DFT results

| Formula | System | Functional | Remark | Result |
|---|---|---|---|---|
| wz-AlN:Ga,Y with 12.5% Ga and 12.5% Y as percentages of all cation sites | stress-free, one quasi-random Al36Ga6Y6N48 cell, single domain | HSE06 hybrid DFT | not checked against measurements | piezoelectric constant e33 1.68 C/m²; piezoelectric constant e31 -0.66 C/m²; piezoelectric constant e15 -0.38 C/m²; piezoelectric constant e31,f of a clamped film -1.32 C/m² |
| wurtzite GaN with Mg on 2.08% of the cation sites and O on 2.08% of the anion sites | stress-free, one quasi-random Ga47MgN47O cell, single domain | r2SCAN meta-GGA | not checked against measurements | piezoelectric constant e33 0.75 C/m²; piezoelectric constant e31 -0.42 C/m²; piezoelectric constant e15 -0.29 C/m²; piezoelectric constant e31,f of a clamped film -0.60 C/m² |
| polar orthorhombic (Pca21) HfO2 with Mg on 6.25% of the cation sites and compensating vacancies on 3.12% of the O sites | (111) film at +2% biaxial strain, one quasi-random Hf30Mg2O62 cell, single domain, axis 1 the long one and 3 along the polarization as counted from fluorite | GGA-PBEsol | not checked against measurements | piezoelectric constant e33 -0.75 C/m²; piezoelectric constant e31 -1.14 C/m²; piezoelectric constant e32 -1.12 C/m²; piezoelectric constant e15 0.02 C/m²; piezoelectric constant e24 0.80 C/m² |
| ZrO2:Mn (Pca2₁, 9.38% cation-site substitution, 4.69% of O sites vacant for charge balance) | stress-free, one quasi-random Zr29Mn3O61 cell, single domain, axis 1 the long one and 3 along the polarization as counted from fluorite | HSE06 hybrid DFT | not checked against measurements; a more distorted form of the stress-free polar phase is lower | piezoelectric constant e33 -0.52 C/m²; piezoelectric constant e31 -0.60 C/m²; piezoelectric constant e32 -0.97 C/m²; piezoelectric constant e15 0.11 C/m²; piezoelectric constant e24 0.74 C/m² |
| ZrO2:Sr (Pca2₁, 6.25% cation-site substitution, 3.12% of O sites vacant for charge balance) | (001) film at 0% biaxial strain, one quasi-random Zr30Sr2O62 cell, single domain, axis 1 the long one and 3 along the polarization as counted from fluorite | DFT-LDA | not checked against measurements | piezoelectric constant e33 -1.73 C/m²; piezoelectric constant e31 -0.70 C/m²; piezoelectric constant e32 -1.95 C/m²; piezoelectric constant e15 -0.14 C/m²; piezoelectric constant e24 0.63 C/m² |
| polar orthorhombic (Pca21) Hf0.5Zr0.5O2 with Mg on 3.12% of the cation sites and compensating vacancies on 1.56% of the O sites | (111) film at -1% biaxial strain, one quasi-random Zr16Hf15MgO63 cell, single domain, axis 1 the long one and 3 along the polarization as counted from fluorite | DFT-LDA | not checked against measurements | piezoelectric constant e33 -1.68 C/m²; piezoelectric constant e31 -0.90 C/m²; piezoelectric constant e32 -1.50 C/m²; piezoelectric constant e15 -0.13 C/m²; piezoelectric constant e24 0.75 C/m² |
| wurtzite GaN | stress-free, single domain | r2SCAN meta-GGA | not checked against measurements | piezoelectric constant e33 0.73 C/m²; piezoelectric constant e31 -0.41 C/m²; piezoelectric constant e15 -0.28 C/m²; piezoelectric constant e31,f of a clamped film -0.58 C/m² |
| Pca2₁ HfO2 with 6.25% Ce on the cation sites | (001) film at +3% biaxial strain, one quasi-random Hf30Ce2O64 cell, single domain, axis 1 the long one and 3 along the polarization as counted from fluorite | DFT-LDA | not checked against measurements | piezoelectric constant e33 -2.44 C/m²; piezoelectric constant e31 -3.04 C/m²; piezoelectric constant e32 -1.92 C/m²; piezoelectric constant e15 -0.59 C/m²; piezoelectric constant e24 0.43 C/m² |
| polar o-phase of ZrO2 (space group Pca2_1) doped with Nb at 12.5% of cation sites and charge-balanced by vacancies on 3.12% of cation sites | stress-free, one quasi-random Zr27Nb4O64 cell, single domain, axis 1 the long one and 3 along the polarization as counted from fluorite | r2SCAN+rVV10 | not checked against measurements | piezoelectric constant e33 -2.18 C/m²; piezoelectric constant e31 -2.83 C/m²; piezoelectric constant e32 -2.70 C/m²; piezoelectric constant e15 -0.36 C/m²; piezoelectric constant e24 0.50 C/m² |
| o-Hf0.25Zr0.75O2 (Pca2₁, polar) with 6.25% of O sites vacant and uncompensated | stress-free, one quasi-random Zr24Hf8O60 cell, single domain, axis 1 the long one and 3 along the polarization as counted from fluorite | DFT-LDA | not checked against measurements | piezoelectric constant e33 -2.34 C/m²; piezoelectric constant e31 -1.04 C/m²; piezoelectric constant e32 -1.60 C/m²; piezoelectric constant e15 -0.17 C/m²; piezoelectric constant e24 0.69 C/m² |
| wurtzite GaN with Zn on 8.33% of the cation sites and Ta on 4.17% of the cation sites | stress-free, one quasi-random Ga42Zn4Ta2N48 cell, single domain | DFT-LDA | not checked against measurements | piezoelectric constant e33 0.89 C/m²; piezoelectric constant e31 -0.45 C/m²; piezoelectric constant e15 -0.30 C/m²; piezoelectric constant e31,f of a clamped film -0.70 C/m² |
| o-Hf0.5Zr0.5O2 (Pca2₁, polar) with 3.12% of O sites vacant and uncompensated | stress-free, one quasi-random Hf16Zr16O62 cell, single domain, axis 1 the long one and 3 along the polarization as counted from fluorite | DFT-LDA | not checked against measurements | piezoelectric constant e33 -1.97 C/m²; piezoelectric constant e31 -1.10 C/m²; piezoelectric constant e32 -1.48 C/m²; piezoelectric constant e15 -0.15 C/m²; piezoelectric constant e24 0.73 C/m² |